DFT results

Task: estimate the r²SCAN+rVV10 result for a Ti atom (in C9H21O3Ti; bonded to 3 O, and to 2 O of the surface) of the adsorbed product of the step O-H* + Ti(OiPr)4 → O-Ti(OiPr)3* + iPrOH on anatase TiO<sub>2</sub>(001) hydroxylated to 4.7 terminal OH groups/nm² (θ = 0.78 nm⁻²) (remark: the real surface's full reconstruction is left out; the product may have lower forms).
Answer: Ti-O bond length (min) 1.78 angstrom, Ti-O bond length (max) 1.89 angstrom, shortest Ti(adsorbate)–O(surface) bond length 1.92 angstrom, maximum Ti–O bond distance to the substrate 2.19 angstrom and height h above the top non-H atom of the adsorbate-free slab 1.3 angstrom

Task: estimate the r²SCAN+rVV10 result for a surface Ti atom (bonded to 3 O, and to 2 F and Cl of the adsorbate; 1.2 Å above the adsorbate-free surface's top heavy atom) beside reacted ClF3 (split into Cl (on Ti), 2 × F (on Ti) and HF (with H from the slab, with no bond to the surface)) on TiN(111) slab capped by a complete O plane in place of the next N plane, with one O–H bond per three capping O atoms (θ = 1.08 nm⁻²) (remark: an idealized termination; other products may be lower).
Answer: Ti-O bond length (min) 2.05 angstrom, Ti-O bond length (max) 2.38 angstrom, shortest surface–adsorbate Ti–F distance 1.78 angstrom, max. Ti-F bond length (substrate-adsorbate) 1.79 angstrom and substrate–adsorbate bond distance d(Ti–Cl) 2.24 angstrom

Task: estimate the r²SCAN+rVV10 result for a Ti atom (bonded to 4 O, and to 2 Si of the surface) of intact adsorbed Ti(OMe)4 on clean Si(100)-p(2×2) surface with asymmetric dimers (θ = 0.85 nm⁻²).
Answer: Ti-O bond length (min) 1.78 angstrom, Ti-O bond length (max) 2.09 angstrom, shortest Ti(adsorbate)–Si(surface) bond length 2.91 angstrom, maximum Ti–Si bond distance to the substrate 3.08 angstrom and height h above the top non-H atom of the adsorbate-free slab 1.9 angstrom

Task: estimate the r²SCAN+rVV10 result for a Ti atom (in C9H21O3Ti; bonded to 3 O, and to 3 O of the surface) of the adsorbed product of the step O-H* + Ti(OiPr)4 → O-Ti(OiPr)3* + iPrOH on hydroxylated α-Al<sub>2</sub>O<sub>3</sub>(0001) surface with 15.3 bridging OH groups per nm² (θ = 0.73 nm⁻²) (remark: the product may have lower forms).
Answer: Ti-O bond length (min) 1.86 angstrom, Ti-O bond length (max) 1.88 angstrom, shortest Ti(adsorbate)–O(surface) bond length 1.87 angstrom, maximum Ti–O bond distance to the substrate 2.25 angstrom and height h above the top non-H atom of the adsorbate-free slab 1.4 angstrom